Pd3Ta2S8 [P-3m1] by r²SCAN+D3(BJ) → electron effective mass m* 1.28 m_0
Cd6SSe2Te3 [Pm] by GGA-PBEsol → mh* (harmonic average over directions) 0.127 m_0